ordered Sn₀.₇₅Ge₀.₂₅O₂ in C2/m, monoclinic, +3% equibiaxial strain in (001) by PBE => directionally averaged hole effective mass (harmonic mean) 2.394 m0
TiSiO4 in P63, on the lattice of GeSiO4 by PBE => directionally averaged hole effective mass (harmonic mean) 2.190 m0
ZnSiN₂ in R3m, rhombohedral by PBEsol => directionally averaged hole effective mass (harmonic mean) 0.567 m0
Sc₂AsPO₈ in I-4m2, tetragonal, +0.75% equibiaxial strain in (001) by mBJ => directionally averaged hole effective mass (harmonic mean) 4.308 m0
PbZnSSe in P3m1, trigonal by PBE => directionally averaged hole effective mass (harmonic mean) 0.730 m0
Sr₂ZrHfO₆ in P4/mcc, tetragonal by PBEsol (remark: doubtful) => directionally averaged hole effective mass (harmonic mean) 2.613 m0
Cs₄BiTaCl₁₂ in R-3m, rhombohedral by PBE+D3(BJ) => directionally averaged hole effective mass (harmonic mean) 2.770 m0
PTaF₈ in Cmmm, orthorhombic by PBE => directionally averaged hole effective mass (harmonic mean) 1.788 m0
Sn₃S₄Se₂, freestanding sheet, strained +1% along both in-plane axes by PBEsol => directionally averaged hole effective mass (harmonic mean) 0.467 m0
Ga4TeSe3 in P-3m1, P-3m1 order with 17% unlike pairs by r2SCAN+D3(BJ) => directionally averaged hole effective mass (harmonic mean) 0.308 m0
MoWSSe₃ in P3m1, trigonal, [0001] axis strained uniaxially by -3% by GLLB-SC => directionally averaged hole effective mass (harmonic mean) 0.787 m0
NiO in R-3m, rhombohedral, (11-20) biaxial strain, ε_∥ = +3%, ε_⊥ = 0 by PBEsol (remark: doubtful) => directionally averaged hole effective mass (harmonic mean) 0.986 m0 [lab value: unstrained NiO (rocksalt, Fm-3m): hole mass 6 m_e]